Calculated properties

With r2SCAN meta-GGA, we obtain for Pd6TaY [P4/mmm] a wavelength of the reflectance dip of 410 nm and a R at the reflectance dip of 54 %.

Calculations on PtPd2Ba2 [Immm] with r2SCAN meta-GGA yield a wavelength of the reflectance dip of 570 nm and a R at the reflectance dip of 42 %.

With r2SCAN meta-GGA, we obtain for Sn3GaY4 [Pmm2] a wavelength of the reflectance dip of 670 nm and a R at the reflectance dip of 40 %.

Calculations on AuPdCaGe [P4/nmm] with r2SCAN meta-GGA yield a wavelength of the reflectance dip of 480 nm and a R at the reflectance dip of 41 %.

With r2SCAN meta-GGA, we obtain for Sc2HfAu3 [Cmmm] a wavelength of the reflectance dip of 470 nm and a R at the reflectance dip of 28 %.

With r2SCAN meta-GGA, we obtain for Ga4Ru2NiY [R-3m] a wavelength of the reflectance dip of 500 nm and a R at the reflectance dip of 49 %.

Calculations on Pt6InAs [P4/mmm] with r2SCAN meta-GGA yield a wavelength of the reflectance dip of 580 nm and a R at the reflectance dip of 58 %.

Calculations on L12 Rh3Nb with r2SCAN meta-GGA yield a wavelength of the reflectance dip of 560 nm and a R at the reflectance dip of 62 %.

With r2SCAN meta-GGA, we obtain for SnPt9Zr2 [P4/mmm] a wavelength of the reflectance dip of 530 nm and a R at the reflectance dip of 57 %.

With r2SCAN meta-GGA, we obtain for ZnAu2La3 [Cmmm] a wavelength of the reflectance dip of 720 nm and a R at the reflectance dip of 57 %.

With r2SCAN meta-GGA, we obtain for Al6AgPdBa2 [R-3m] a wavelength of the reflectance dip of 480 nm and a R at the reflectance dip of 54 %.

Calculations on RuVGe [P-3m1] with r2SCAN meta-GGA yield a wavelength of the reflectance dip of 530 nm and a R at the reflectance dip of 52 %.

With r2SCAN meta-GGA, we obtain for Ga4Zn3Ba [P4/mmm] a wavelength of the reflectance dip of 600 nm and a R at the reflectance dip of 59 %.

Calculations on Bi2RhNi [P-3m1] with r2SCAN meta-GGA yield a wavelength of the reflectance dip of 520 nm and a R at the reflectance dip of 48 %.

With r2SCAN meta-GGA, we obtain for MnHoGe [Pnma] a wavelength of the reflectance dip of 610 nm and a R at the reflectance dip of 42 %.

Calculations on Y5Ge4 [Cmce] with r2SCAN meta-GGA yield a wavelength of the reflectance dip of 390 nm and a R at the reflectance dip of 38 %.